Computed values

At the PBE+D3(BJ) level, Cu6Te2SSe3 (space group P3m1) (remark: doubtful: it includes the strain energy of another functional's geometry) shows a ΔH_mix relative to Cu2SSe (P3m1) and Cu2TeSe (P3m1) of 9.286 meV/atom.